* CsPbI2Br perovskite in No. 123: SCAN reciprocal of the direction-averaged inverse hole effective mass 0.147 m_e
* Co3Cu2 in No. 12, under biaxial strain of -0.8% in the (100) plane: PBE net magnetic moment μ 0.96 Bohr magnetons per atom
* HfAlN in No. 157: MACE-MPA-0 (machine-learned potential) elastic stiffness c44 49.17 GPa
* MoSb2 in No. 58: LDA formation enthalpy 0.21 eV atom⁻¹
* ilmenite-type ZnTiO3 in R-3, -2.4% biaxial strain in the (11-20) plane: rigid-ion Morse (force field) strain energy per atom 12.76 meV atom⁻¹, average in-plane stress (tensile positive) -8.600 GPa
* As, sheet: r2SCAN electron affinity (EA) 3.74 eV
* ordered Ga0.5Al0.5P in No. 115: LDA lowest optical phonon frequency at Γ (imaginary shown as negative) 118.6 1/cm, direction-averaged optical dielectric constant 9.450
* Mn2NiGaN in P4/mmm: vdW-DF-cx volume per atom 10.6 Å^3/atom
* Cd4HfSnO8 in No. 10, under biaxial strain of +1% in the (010) plane: PBE reciprocal of the direction-averaged inverse hole effective mass 1.741 m_e, strain energy per atom 1.822 meV atom⁻¹, average in-plane stress (tensile positive) 2.380 GPa
* NiAg in No. 65: r2SCAN calculated energy gap 0.00 eV
* HfO2 in P42/nmc, -1.5% biaxial strain in the (001) plane: PET-MAD-S 1.6+D3(BJ) (machine-learned potential) strain energy per atom 9.730 meV atom⁻¹, average in-plane stress (tensile positive) -9.629 GPa
* CoAg2Cu in No. 25: PBEsol longest center-to-vertex distance in the Co coordination polyhedron 2.789 Å
* Hg3Zn2S3Se2 in Cm: r2SCAN calculated minimum direct band gap 0.376 eV
* Rb2BrI in P4/mmm, on the lattice of Cs2BrI: PBE elastic stiffness c11 20.87 GPa, elastic stiffness c12 -1.11 GPa, elastic stiffness c13 -0.83 GPa, elastic stiffness c33 20.57 GPa, elastic stiffness c44 -2.01 GPa
* IrMoO5 in No. 38, under biaxial strain of -1.6% in the (001) plane: PBE volume per atom 12.9 Å^3/atom
* InAlPAs in No. 160, under biaxial strain of -0.5% in the (0001) plane: SevenNet-l3i5 (machine-learned potential) strain energy per atom 0.485 meV atom⁻¹, average in-plane stress (tensile positive) -0.633 GPa
* Pb3HfNb2O9 in No. 65, under biaxial strain of +2.4% in the (001) plane: r2SCAN longest center-to-vertex distance in the Hf coordination polyhedron 2.115 Å, lattice strain Δd/d_0 of the (001) planes -1.411 %
* La2FeAlO6 in No. 123: PBEsol mean density of states in a window of roughly ±0.2 eV centred on E_F 0.252 states/eV per atom, DOS spin polarization near E_F -57.74 %
* TiTaNb5Ru7 in No. 38, +2% uniaxial deformation along [100], cell otherwise fixed: PBE (remark: doubtful) strain energy per atom 7.347 meV atom⁻¹
* ZrCoBi in F-43m, +1.5% uniaxial strain along [110], other dimensions held: r2SCAN strain energy per atom 2.850 meV atom⁻¹, uniaxial stress σ (positive in tension) 3.141 GPa
* Na3CuCl4 in No. 215: PW91 (remark: doubtful) reciprocal of the direction-averaged inverse hole effective mass 8.486 m_e
* TiTaW6 in No. 47, under biaxial strain of +0.8% in the (001) plane: PBEsol volume per atom 16.0 Å^3/atom
* ZrRu2N3 in No. 139: PBE volume per atom 10.7 Å^3/atom
* FeNiBi2O8 in No. 44: PBE+U formation enthalpy -1.26 eV atom⁻¹
* Ni3Cu3Sn2 in No. 6, under uniaxial strain of +2% in the [100] direction: PET-MAD-S 1.6 (machine-learned potential) volume per atom 13.3 Å^3/atom
* Li2HgI4 in No. 82: revPBE+D3(BJ) formation enthalpy -1.16 eV atom⁻¹
* Mg2Zn2Se3Te in No. 6: PBEsol volume per atom 25.7 Å^3/atom
* TiSO5 in No. 62, applied [100]–[001] shear of +3%: PBE (remark: doubtful) average electron effective mass 1.14 m_e
* zinc-blende GaAs in F-43m, -2% uniaxial strain along [001]: WC strain energy per atom 2.196 meV atom⁻¹, uniaxial stress σ (positive in tension) -1.495 GPa
* NaScZr2O6 in No. 121: SevenNet-l3i5 (machine-learned potential) formation enthalpy -2.97 eV atom⁻¹
* Ga2AlSb3 in No. 119: PBE modulus of rigidity (Hill average) 29.05 GPa, aggregate Young's modulus Y (VRH) 72.03 GPa, elastic stiffness c11 89.80 GPa, elastic stiffness c12 16.43 GPa, elastic stiffness c13 32.34 GPa
* Fe2CoMn in No. 10: PBEsol net magnetic moment μ 1.86 Bohr magnetons per atom